optB88-vdW//rev-vdW-DF2 predicts that Al(N(CH3)2)(CH3) adsorbed on W(110) (remark: the same calculation in rev-vdW-DF2 missed its lab check) has a formation energy ΔE_f with respect to solid aluminum and gaseous CH₄, NH₃ and H₂ of -0.25 eV.

r²SCAN with semicore states gives a Zn atom (bonded to 4 O at 1.99 to 2.13 Å) in low-density amorphous InGaZnO₄ (4.75 g/cm³) (defect-free, quenched sample 7) (remark: such values missed their lab check; a learned potential made the glass; the sign means little, as η is near 1) a nuclear quadrupole coupling constant C_Q of ⁶⁷Zn of -15.9 MHz.

transition-state theory with Eckart tunneling on CCSD(T)//ωB97X-D3(BJ) gives the gas-phase ligand exchange SiF4 + AlH3 → SiHF3 + AlH2F (remark: not checked against measurements; overstated, as the saddle lies below the reactants) a log10 k_HPL at 100 °C (k in cm³/molecule/s) of -13.4, a log10 k_HPL at 200 °C (k in cm³/molecule/s) of -13.3, a log10 k_HPL at 300 °C (k in cm³/molecule/s) of -13.2 and a log10 k_HPL at 400 °C (k in cm³/molecule/s) of -13.1.

r2SCAN gives Ta solute atom at the Σ9 (114) symmetric tilt grain boundary about the [1-10] axis in body-centred cubic Mo (one solute atom per 0.84 nm²) (remark: only its sign was checked against measurements) a Rice-Wang strengthening energy per solute atom (positive = strengthening, negative = embrittling), solute left at its as-cleaved site of 0.53 eV and a change in the Griffith work of interfacial separation due to the solute (solute left at the site where cleavage finds it) of 0.10 J/m2.

PBEsol predicts that the band of the Si-H stretch of SiH bonded to three C (4 modes per cell) at the reacting site after the step Si-H* + MoO2Cl2 → Si-MoO2Cl* + HCl on 4H-SiC(0001), with one H on each top Si atom (1.0 nm² cell) (remark: not checked against measurements; the product may have lower forms) has a surface-normal component of the infrared intensity per cell of 17 km/mol.

ωB97M-V/SMD//B3LYP-D4 gives the aqueous cleavage of the P-O bond of PO(OH)2-OPO(OH)2 (a cluster model of phosphosilicate glass) by OH⁻ (3 further explicit waters, etchant at 1 mol/L, dissociative path) (remark: this method missed its lab check) a reactant complex (RC) electronic energy relative to infinitely separated reactants of -203.2 kJ/mol, an electronic energy of the intermediate relative to the separated reactants (with the bond broken and nothing in its place) of -78.4 kJ/mol and a relative electronic energy of the product complex (separated reactants set to zero) of -227.4 kJ/mol.

rev-vdW-DF2 on r²SCAN+rVV10 geometries predicts that the reaction Si-O + NH3 → Si-NH2 + H-O of one molecule with one Si-O bond in amorphous SiO2 of ordinary density, built by bond switching (mean over 3 typical bonds) (remark: barely checked against measurements; the glass is a bond-switching model; probably about 0.2 eV too low, to judge by coupled cluster on molecules; at some sites the attacked bond doesn't fully break; at some sites it includes the molecule's move from another atom, where it may react more easily) has an energy barrier relative to the most stable pre-reaction complex at the bond of 1.90 eV.

optB88-vdW//rev-vdW-DF2 predicts that the dissociation of Ta(NH₂)Cl* into Ta(NH)Cl* and H* on N-terminated ε-TaN(10-11) (remark: this method puts whole depositions too far uphill) has a reaction energy E_rxn, non-interacting separate adsorbates of -1.05 eV.

HSE06 predicts that Cu on Si's site in diamond cubic Si (Fd-3m) (charge 0, spin 1/2, about Cs symmetry, nucleus: Si with 4 Si at 2.35 to 2.36 Å, 3.86 Å from the atom with the most spin, mean of 2 alike) (remark: not the lowest state that a search found; not HSE06's ground state; may be spin-contaminated; sensitive to the k-mesh; the isotropic part lacks core polarization) has an isotropic ²⁹Si hyperfine parameter A_iso of -13.9 MHz and an anisotropic ²⁹Si hyperfine constant b (A∥ = a + 2b) of -4.33 MHz.

dielectric-dependent range-separated hybrid r²SCAN gives freestanding 2H-MoS₂ (monolayer, 4% biaxial tensile strain) with one Mo interstitial inside the sheet (remark: such values missed their lab check) a (+1/0) thermodynamic transition level above the valence band edge of 0.41 eV, a (+1/0) thermodynamic transition level below the conduction band edge of 1.35 eV and a vacuum-aligned ε(+1/0) of -5.95 eV.

r²SCAN+rVV10 gives EtNH2 adsorbed on β-Si3N4(0001) with 6.0 NH2 and 6.0 NH per nm² (coverage 0.67 per nm², intact) (remark: not checked against measurements) an electronic adsorption energy ΔE_ads, exothermic negative of -0.40 eV.

LDA gives wurtzite-type Zn₀.₆₇Mg₀.₃₃O containing 4.17 at.% substitutional sulfur on an anion basis (stress-free, one quasi-random Zn32Mg16O46S2 cell, single domain) (remark: the same calculation in r2SCAN+rVV10 missed its lab check) a piezo coefficient d33 of 15.0 pm/V, a piezo coefficient d31 of -7.0 pm/V, a piezo coefficient d15 of -11.6 pm/V and an effective thin-film piezoelectric constant d33,f, clamped in plane, along c of 7.33 pm/V.

ωB97M-V//PBE0-D3(BJ) gives the gas-phase reaction ZnH(SH) → Zn + H2S (remark: not checked against measurements; spin-contaminated) a one-step enthalpic barrier at 298 K of 283.2 kJ/mol, a ΔG‡ (298 K, 1 bar), one step of 280 kJ/mol, a ΔG‡ (500 K, 1 bar), one step of 278 kJ/mol and a ΔG‡ (700 K, 1 bar), one step of 277 kJ/mol.

r²SCAN on r²SCAN+rVV10 geometries predicts that the reaction Si-O + H2O → Si-OH + H-O of one molecule with one Si-O bond in fluorosilicate glass (SiOF) with 7% F (modelled as Si36F8O68) (lowest found in a search over such bonds) (remark: barely checked against measurements; the glass is a bond-switching model; probably about 0.2 eV too low, to judge by coupled cluster on molecules) has a barrier height ΔE‡ relative to the infinitely separated molecule and glass of 0.65 eV.

RPBE on r²SCAN geometries gives Ir-for-Hf substitution in amorphous Hf₄₁Si₁₁N₄₈ (mean over sites) (remark: not checked against measurements; a learned potential made the glass; some hops differ from the host atom's; some hops don't start from their lowest state; sites were chosen for an easy hop of the host's atom) a vacancy binding energy, E_b, with a neighbouring Hf vacancy (positive if attractive) of -1.45 eV and an activation energy of the vacancy hop relative to that of Hf itself (difference in barriers minus vacancy binding) of 0.80 eV.

rev-vdW-DF2 gives the band of the Hf-O stretch of OH bonded to Hf (mixed with the torsion of OH bonded to Hf; one mode per cell) at the reacting site before the step O-H* + SiMe2(NMe2)2 → O-SiMe2(NMe2)* + HNMe2 on hydroxylated monoclinic HfO2(-111), with 2.3 terminal OH and 2.3 bridging OH per nm² (1.3 nm² cell) a mean bond length ⟨r⟩ of the stretching bonds of 2.050 Å.

rev-vdW-DF2 gives the reaction MeCpH* → (MeCp)* + H* on Si-terminated PtSi(011) (axes b < a < c) (MeCpH: 1-methylcyclopentadiene) (remark: this method missed its lab check) an activation energy from the adsorbed reactant of 1.29 eV and a TS energy vs. gas-phase reactant of -0.88 eV.

DD-PBE0 gives the N-for-O substitution in amorphous In-Zn oxide with 1 In to every 3 Zn (at an O site originally bonded to Zn at 1.92 Å, Zn at 1.96 Å, Zn at 1.99 Å, Zn at 2.02 Å, Fermi level at the conduction band minimum, against ½N2 and ½O2) (remark: a learned potential made the glass; not checked against measurements, and a related check on crystals missed; a single hole may be bound too weakly; one site in one model) a ΔE_f (charge 0) of 4.71 eV.

transition-state theory on HSE06-D3(BJ)//r²SCAN+rVV10 gives the reaction O-[C6H11]* + HfCl4 → O-HfCl3* + [C6H11]Cl at a full inhibitor layer of 3-hexyne (bound by hexyne + H* → C6H11*; 2.7 per nm²) on amorphous MoO₃ slab with a surface OH density of 4.1 per nm², modeling the native oxide on molybdenum (1.46 nm² cell, gas at 10 Pa) (remark: not checked against measurements; from a constrained structure, not a true saddle; its electronic state is in doubt; one patch of a glass that a learned potential made; other bonds change too; with estimated vibrations) a log10(net TOF / s⁻¹) at 150 °C, without competing reactions of 4.2, a log10(net TOF / s⁻¹) at 250 °C, without competing reactions of 4.1 and a log10(net TOF / s⁻¹) at 350 °C, without competing reactions of 4.0.

r²SCAN+rVV10//rev-vdW-DF2 gives the reaction Mo((CH3)3CN)2(N(CH3)2)2* → Mo((CH3)3CN)2(CH3NCH2)(N(CH3)2)* + H* on Si-terminated Mo3Si(110) (remark: this method puts whole depositions too far uphill) a reaction energy E_rxn, non-interacting separate adsorbates of 0.38 eV.

LAK on r²SCAN geometries predicts that an O atom (bonded to 1 In and 2 Ga; 3.97 Å from the defect) at interstitial H (charge -1; as a hydroxyl; nearest metals In at 2.7 Å, In at 2.7 Å, Ga at 2.9 Å, In at 3.0 Å and In at 3.0 Å) in a-InGaO (In:Ga = 1:1) (remark: such values missed their lab check; a learned potential made the glass; metals trap two of the electrons, and in HSE06 such forms are almost never as stable as charge +1) has a nuclear quadrupole coupling constant C_Q of ¹⁷O of 5.89 MHz.

vdW-DF2 gives CF₄/NiAl(110), clean surface (coverage 1.08 per nm², intact) (remark: the same calculation in r2SCAN+rVV10 missed its lab check) an electronic adsorption energy ΔE_ads, exothermic negative of -0.16 eV.

LDA gives tetragonal (P42/nmc) ZrO2 with Mg on 3.12% of the cation sites and compensating vacancies on 1.56% of the O sites (clamped to the polar phase's (111) plane at +3% biaxial strain, in its own lowest orientation, one quasi-random Zr31MgO63 cell) (remark: the same calculation in r2SCAN+rVV10 missed its lab check; the tetragonal cell is distorted, and is tetragonal only on average) a direction-averaged clamped-strain static permittivity of 30.5, a clamped static out-of-plane κ for a fourfold axis about 55° to the film normal of 24.1, a smallest eigenvalue of the static ε_r tensor at zero strain change of 21.1, an intermediate principal clamped static permittivity ε^S of 29.2 and a largest principal static relative permittivity ε^S of 41.2.

rev-vdW-DF2 gives Al(CH3CH(CH2)CH3)2(N(CH3)2) adsorbed on Al-terminated γ-TiAl(110) a minimum Al-Al bond length between adsorbate and surface of 2.90 Å, a nearest-neighbour Al_ads–Ti_surf distance of 3.29 Å, a nearest-neighbour N_ads–Al_surf distance of 1.99 Å, a r_max(Al–C), adsorbate-internal bonds of 2.04 Å, a d_max(C-C) within the adsorbate of 1.55 Å and a d_Al–N of the adsorbed species of 2.02 Å.

optB88-vdW//rev-vdW-DF2 gives the reaction CHCHCHC(CH)CHC* + O* → CCHCHC(CH)CHC* + OH* on the Rh(111) surface (remark: the same calculation in rev-vdW-DF2 missed its lab check) an activation energy relative to the separately adsorbed reactants of 1.51 eV.

ωB97M-V//ωB97X-D3(BJ) predicts that the gas-phase ion-pair formation e⁻ + Mo(CO)4(CNMe) → Mo(CO)3(CNMe)⁻ + CO⁺ + e⁻ (CNMe: methyl isocyanide) (remark: not checked against measurements) has a thermochemical threshold at 0 K of 14.66 eV.

PBEsol ΔSCF on r²SCAN+rVV10 geometries predicts that a Xe atom (no bond to the surface) of reacted XeF2 (split into Xe (with no bond to the surface), F (with no bond to the surface) and F (on Al)) on AlN(0001) with three NH₂ and one NH₃ per four outermost Al atoms, one on each (coverage 1.00 per nm²) (remark: its lab check passed, but had no case like this; the slab has an unscreened polarization field; the slab's own field lowers the top's lines by roughly 0.55 eV against the substrate's; other products may be lower) has a Xe 3d5/2 binding energy (referenced to the vacuum level of the adsorbate-free surface, calibrated to one measured line) of 674.65 eV.

scalar-relativistic CCSD(T) predicts that an isolated pair of neutral H and Pt atoms (lowest electronic state found, relative to the separate atoms) (remark: not checked against measurements) has an E_int at R = 0.07 Å of 8430.9 eV, an E_int at R = 0.1 Å of 4795.4 eV, an E_int at R = 0.125 Å of 3275.5 eV, an E_int at R = 0.15 Å of 2337.2 eV, an E_int at R = 0.2 Å of 1294.5 eV and an E_int at R = 0.25 Å of 788.2 eV.

LAK on r²SCAN geometries predicts that the O atom (of those within 4 Å) whose 1s level changes most at an O vacancy holding two H (charge 0) in amorphous In-Ga oxide (In:Ga = 3:1) (remark: such values missed their lab check; a learned potential made the glass) has an unsigned ¹⁷O QCC (C_Q), avg. of 4 sites of 3.06 MHz, a ¹⁷O C_Q magnitude (min of 4 sites) of 2.04 MHz, a highest absolute value of C_Q(¹⁷O) across 4 sites of 5.46 MHz and a 1σ scatter of absolute ¹⁷O C_Q values over 4 sites of 1.62 MHz.

r²SCAN+rVV10 gives wurtzite AlN with P on 8.33% of the anion sites (stress-free, Al48P4N44 cell) (remark: this method missed its lab check) an ion-clamped dielectric constant perpendicular to c of 4.60 and an electronic dielectric constant along [0001] of 4.91.

CCSD(T)//ωB97X-D3(BJ) gives the gas-phase dissociation V(O)Me2 → V(O)Me + CH3 (remark: not checked against measurements; some of this molecule's thresholds have a large triples correction) a ΔE_diss(0 K) of 2.68 eV.

r2SCAN predicts that F trapped at a vacancy of Pd in palladium silicide (No. 189) (the lowest of the inequivalent Pd sites, F next to 1 Si) has a F vibrational energy ħω (lowest of three modes, frozen host lattice) of 21 meV, a ħω_2 of F in the frozen host (ω_1 ≤ ω_2 ≤ ω_3) of 25 meV and a highest of the three localised-mode energies of fluorine (frozen host) of 59 meV.